Simulation summary

BiGe₂HfO₈ (space group I4̄m2) | HSEsol | density of electronic states g(E) within roughly 0.4 eV on either side of the Fermi level 0.125 states/eV per atom
AuPdS₄V₂ (space group P3̄m1), Ta at the vanadium position, substitution level 1/8 | MN15-L | density of electronic states g(E) within roughly 0.4 eV on either side of the Fermi level 0.334 states/eV per atom
W3SnS7Se (space group P3m1) | BEEF-vdW | density of electronic states g(E) within roughly 0.4 eV on either side of the Fermi level 0.060 states/eV per atom
Nb₅Ta₂ (space group I4/mmm), neutral Ta monovacancy, 35-atom supercell | r²SCAN+SOC | density of electronic states g(E) within roughly 0.4 eV on either side of the Fermi level 1.298 states/eV per atom